Simulation summary

lead silicide (Pb2Si3) in R-3m
functional: PBEsol+SOC
electronic DOS in a window of about ±0.2 eV centered on the Fermi energy: 0.092 states/eV per atom

GeBiTe3 in R-3
functional: LDA
remark: without LO-TO splitting
highest optical phonon frequency at Γ: 285 cm-1

cesium neodymium sulfide (CsNdS2) in P63/mmc, under an applied pressure of 3 GPa
functional: SOGGA
calculated band gap: 0.00 eV

Sc-Ru-Ag compound Sc3RuAg2 in P4/mmm, +1% uniaxial deformation along [001]
functional: LAK
electronic DOS in a window of about ±0.2 eV centered on the Fermi energy: 0.640 states/eV per atom
elastic strain energy: 0.556 meV atom⁻¹
tension-positive uniaxial stress: 0.701 GPa

tantalum molybdenum nitride (Ta2MoN3) in R32
functional: r2SCAN
lowest zone-center optical phonon frequency (negative if imaginary): 195.9 cm-1

hafnium tin selenide (Hf2SnSe6) in P-3m1, biaxially strained by +1% in the (0001) plane
functional: PET-MAD-S 1.6+D3(BJ) (machine-learned potential)
remark: without LO-TO splitting
highest optical phonon frequency at Γ: 263 cm-1

La3P2S in P-3m1
functional: HSE06
electronic DOS in a window of about ±0.2 eV centered on the Fermi energy: 0.260 states/eV per atom

GaAlMg2Li2O6 in C2
functional: PBEsol
remark: doubtful
directionally averaged hole effective mass (harmonic mean): 1.215 m0